At the optB88-vdW//rev-vdW-DF2 level, CH4 adsorbed on Mo(321) precovered with 5.4 C per nm² (1.11 nm² cell) (remark: the same calculation in rev-vdW-DF2 missed its lab check on clean surfaces; the surface itself rearranges; the layer rearranges into a lower form than its reference; the layer has a lower arrangement that the search missed; it binds differently on the clean surface) shows a change in adsorption energy relative to the clean surface (positive = weaker binding) of -0.20 eV.